SiH3(NMe2) adsorbed on bare MgO(100) (coverage 0.71 per nm², intact) was studied in r2SCAN+rVV10, where its shortest bond from adsorbate N to surface Mg equals 2.43 Å, its shortest bond from adsorbate H to surface Mg equals 2.01 Å, its shortest bond from adsorbate Si to surface O equals 1.72 Å, its largest change in Si-H bond length on adsorption equals 0.089 Å, its largest change in Si-N bond length on adsorption equals 0.074 Å and its largest change in C-N bond length on adsorption equals 0.012 Å.